Simulation summary

Al₃BN₂P₂ (P3m1) was studied in r²SCAN, where its V/N equals 14.2 A^3/atom. Within HSE, Pb3GeO5 (P-43m) is found to have a conduction-band effective mass of 0.24 m_0. Within HSE06+D3(BJ), gold(III) chloride (P2₁/c) ((001) biaxial strain, ε = +0.75%) is found to have a calculated band gap of 2.37 eV. ilmenite-type zinc metastannate (R3̄) (under uniaxial strain of -3% in the [0001] direction) was studied in TASK (remark: doubtful), where its hole effective mass (harmonic mean over directions) equals 3.382 m_0. Within r²SCAN, NbSe₄Y (C2/c) ((100) biaxial strain, ε = +0.75%) is found to have a strain energy per atom of 0.891 meV per atom and an average in-plane stress (tensile positive) of 0.861 GPa. Cd₄SeSn₃Te₆ (C2/m) (at the lattice parameters of Sn₃Ge₄SeTe₆) was studied in GGA-PBEsol, where its N(E) within ~0.4 eV of E_F equals 0.204 states/eV per atom. InPt₂Y₂ (P4/mbm) ((001) biaxial strain, ε = +1.5%) was studied in HSE12s+SOC, where its calculated band gap equals 0.00 eV. C10H10O4Te2 (P-1) (at 1 GPa) was studied in rVV10, where its V/N equals 10.6 A^3/atom.